DFT results

Calculations on SnCdLu6O12 (R3) with DFT-r2SCAN yield a formation energy from the elements of -3.26 eV per atom.
With DFT-PBEsol, we obtain for CsRb5Te3 (Pnma) a shear modulus of elasticity of 5 GPa and a Young's modulus (Y) of 13 GPa.
With r²SCAN+rVV10, we obtain for CdMoTe2 (R-3m) a ρ of 7.53 g/cc, a decomposition energy ΔEd (compound minus competing phases) of 263 meV/atom, a cohesive energy of the solid of 3.21 eV per atom and a total DOS at the Fermi energy of 0.13 per eV per atom.
Calculations on Al3FeLiAs4 (R3m) with DFT-r2SCAN yield a formation energy from the elements of -0.47 eV per atom.
With DFT-r2SCAN, we obtain for ZnIn2GeN4 (R3m) a formation energy from the elements of 0.01 eV per atom.
With r²SCAN+U+rVV10, we obtain for CoSr2O3Br (P21/m) a mean atomic volume of 16.5 Å³/atom.
Calculations on (BF3)(PF3) (P212121) with r²SCAN+rVV10 yield a ρ of 2.29 g/cc, a decomposition energy ΔEd (compound minus competing phases) of 17 meV/atom and a cohesive energy of the solid of 4.66 eV per atom.
With r²SCAN+rVV10, we obtain for InSc3Se4 (C2/m) a ρ of 4.80 g/cc, a decomposition energy ΔEd (compound minus competing phases) of 144 meV/atom, a cohesive energy of the solid of 4.85 eV per atom and a total DOS at the Fermi energy of 0.31 per eV per atom.
Calculations on CoSi2Bi (P4/nmm) with r²SCAN+rVV10 yield a ρ of 7.54 g/cc, a decomposition energy ΔEd (compound minus competing phases) of 364 meV/atom, a cohesive energy of the solid of 4.24 eV per atom and a total DOS at the Fermi energy of 0.54 per eV per atom.
Calculations on a (2-1-13)-oriented surface of BAsO3 (R3) with r²SCAN+rVV10 yield a γ_surf of 0.15 J/m².
Calculations on Mn4MoHf (F-43m) (double counting: fixed, bands: pbesol, kelvin: 600) with PBEsol+DMFT at 600 K with a fixed double counting, paramagnetic yield a DMFT gap in the paramagnetic phase of 0.0 eV, a m*/m_DFT from DMFT of 1.58, a DMFT Sommerfeld coefficient Cel/T per formula unit of 32.2 mJ/(mol K²), a largest persistent on-site moment along one axis in the paramagnetic DMFT solution of 0.63 μ_B and a largest DMFT instantaneous local moment m_inst along the spin quantisation axis of 2.10 μ_B.
When Mn3Ga (tetragonal, I4/mmm) is measured, the density is 7184 kg/m³ (300 K, from X-ray cell). With DFT-r2SCAN, we obtain for D019 Mn3Ga (P63/mmc) a ρ of 6.70 g/cc, a cohesive energy of the solid of 3.28 eV per atom and a total DOS at the Fermi energy of 0.59 per eV per atom.
Calculations on TiYLaO5 (P21/c) with DFT-r2SCAN yield a formation energy from the elements of -3.71 eV per atom.
Calculations on Ru4Nb5B (P-1) with DFT-r2SCAN yield a net spin moment of 0.00 μB per atom.
With r²SCAN+rVV10, we obtain for AuLaSe (Pnma) a net spin moment of 0.00 μB per atom.
Calculations on LiO2 (R-3m) with DFT-r2SCAN yield a ρ of 2.39 g/cc, a decomposition energy ΔEd (compound minus competing phases) of 44 meV/atom, a cohesive energy of the solid of 3.38 eV per atom and a total DOS at the Fermi energy of 0.27 per eV per atom.